CaCoNiAs2 [I-4m2], (100) surface, 6.0 Å film
functional: DFT (PBEsol)
surface formation energy: 1.2 J/m2

YZrPt2 [Amm2], (010) surface, 5.3 Å film
functional: MACE-MPA-0 (machine-learned potential)
surface formation energy: 1.4 J/m2

CuGaS2 [P3m1, #156], (11-20) surface, 5.6 Å film
functional: DFT (PBEsol)
surface formation energy: 0.4 J/m2

FeB-type HfSi, (001) surface, 7.8 Å film
functional: r2SCAN meta-GGA
remark: doubtful: it includes the strain energy of another functional's geometry
surface formation energy: 2.5 J/m2

InGaSbAs [P3m1, #156], (11-20) surface, 6.6 Å film
functional: CHGNet 0.3.0 (machine-learned potential)
surface formation energy: 0.2 J/m2

wurtzite CdTe [P63mc], (10-10) surface, 12.1 Å film
functional: DFT (PBE)
surface formation energy: 0.2 J/m2

rocksalt NbC [Fm-3m, #225], (001) surface, 9.0 Å film
functional: r2SCAN meta-GGA
surface formation energy: 1.5 J/m2
experimental value: NbC (Fm-3m): mean surface energy = 2.35 J/m²

WMo2AlN4 [Cm, #8], (010) surface, 7.7 Å film
functional: DFT (PBE)
surface formation energy: 1.3 J/m2

wurtzite CdS [P6_3mc, #186], (11-20) surface, 4.2 Å film
functional: PW91
remark: doubtful: it includes the strain energy of another functional's geometry
surface formation energy: 0.3 J/m2

rutile VO2 [P42/mnm], (100) surface, 11.3 Å film
functional: PET-OMat-S (machine-learned potential)
surface formation energy: 1.0 J/m2

CrP [P6_3/mmc, #194], (11-20) surface, 9.1 Å film
functional: DFT-LDA
remark: doubtful
surface formation energy: 2.3 J/m2

LaNi2Ge2 [I4/mmm, #139], (100) surface, 4.2 Å film
functional: PET-OMat-S (machine-learned potential)
surface formation energy: 1.1 J/m2

GdYN2 [P4/mmm, #123], (110) surface, 4.9 Å film
functional: MACE-MPA-0 (machine-learned potential)
surface formation energy: 0.9 J/m2

Ga3Al3As3Bi2Sb [Cm], (010) surface, 12.8 Å film
functional: DFT (PBE)
surface formation energy: 0.4 J/m2

SiTiN2 [R-3m, #166], (11-20) surface, 5.6 Å film
functional: SevenNet-l3i5 (machine-learned potential)
surface formation energy: 2.0 J/m2

FeTi2S4 [C2/m, #12], (001) surface, 15.2 Å film
functional: DFT (PBEsol)
surface formation energy: 1.7 J/m2

rocksalt ScS [Fm-3m, #225], (110) surface, 7.3 Å film
functional: r2SCAN+rVV10
remark: doubtful: it includes the strain energy of another functional's geometry
surface formation energy: 1.3 J/m2

GdGaO3 [C2/m], (001) surface, 17.3 Å film
functional: DFT (PBEsol)
surface formation energy: 1.8 J/m2

Zr2NiZnAl2 [C2/m, #12], (010) surface, 3.8 Å film
functional: PET-OMat-S (machine-learned potential)
surface formation energy: 1.6 J/m2

HfMoN2 [P-6m2], (11-20) surface, 6.0 Å film
functional: PET-OMat-S (machine-learned potential)
surface formation energy: 1.1 J/m2

P2-NaCoO2 [P63/mmc], (11-20) surface, 7.3 Å film
functional: DFT (PBE)
surface formation energy: 1.5 J/m2

MgAl [R-3m, #166], (10-10) surface, 4.4 Å film
functional: MACE-MPA-0 (machine-learned potential)
surface formation energy: 0.8 J/m2

HfTi2Si3C6 [Cm], (010) surface, 4.8 Å film
functional: DFT (PBEsol)
remark: doubtful: it includes the strain energy of another functional's geometry
surface formation energy: 2.2 J/m2

InGaAlAs3 [P3m1, #156], (11-20) surface, 6.2 Å film
functional: DFT (PBE)
surface formation energy: 0.6 J/m2